Computed values

| Compound | Space group | Case | Theory | Density of states within about 0.4 eV of the Fermi level [states/eV per atom] | Spin polarisation near the Fermi level [%] | Net spin moment of the cell [μB] | Largest spin moment on one atom [μB] |
|---|---|---|---|---|---|---|---|
| orthorhombic Rh5Sr2Zn5 | Pmmm | Eu-for-Sr substitution (Eu_Sr) (next to 12 Rh and 6 Zn), 1 in 4 | SOGGA11 | 0.918 | 35.63 | 6.679 | 6.373 |